First-principles data

PBE0 run on m-HfO2, La_Hf–La_Hf center (remark: the host may rearrange around La_Hf–La_Hf(0)) finished: binding energy E_b (energy cost of separating the pair) for La_Hf (q = 0) + La_Hf (q = 0) -> (La_Hf-La_Hf) (q = 0) = 0.84 eV